SOGGA predicts that SnCdKRb in Amm2 has a B0 of 15 GPa.
HSE06 hybrid DFT gives S substituting for O (6-fold site) in CsNaTiO3 in Cmcm (1 in 18) a calculated largest Eg near the Fermi energy of 4.398 eV and a calculated HOMO-LUMO energy gap ΔEHL of 4.398 eV.
DFT (PBEsol) gives Bi_Zn in ordered Hg₀.₅Zn₀.₅S in Pmc2₁ (site fraction 1/8) a calculated largest Eg near the Fermi energy of 0.817 eV and a calculated HOMO-LUMO energy gap ΔEHL of 0.000 eV.
r2SCAN meta-GGA predicts that Cu_Ni in Al₅NiRu₄ in P4/mmm (site fraction 1/4) has an electronic density of states near the Fermi level (within about 0.4 eV) of 0.584 states/eV per atom.
BEEF-vdW gives I_S (site 6 of 7) in ordered WS₁.₇₅Te₀.₂₅ in Pm (site fraction 1/28) (remark: doubtful: it includes the strain energy of another functional's geometry) a substitutional energy of 2.6 eV.
HSE12 predicts that Ru₃HfSc₂ in P4/mmm has an electronic density of states near the Fermi level (within about 0.4 eV) of 0.410 states/eV per atom.
r2SCAN meta-GGA gives Au substituting for Mg in chalcopyrite MgSiP2 in I-42d (1 in 16) a calculated largest Eg near the Fermi energy of 0.920 eV and a calculated HOMO-LUMO energy gap ΔEHL of 0.172 eV. In experiments on undoped MgSiP2 (chalcopyrite, I-42d), the band gap is 2.03 eV.
DFT-LDA predicts that PdPt₂Te₆ in P3̄1m has an electronic density of states near the Fermi level (within about 0.4 eV) of 0.401 states/eV per atom.